First-principles data

Crystal & Space group & Method & Result \\
\hline
TiCrO4 & Pmn21 & DFT (PBEsol) & cell volume per atom 10.7 Å³ per atom \\
Ni$_{2}$Bi$_{2}$Cs$_{2}$O$_{7}$ & P-3m1 & PBE+U & E$_{form}$ -1.36 eV per atom \\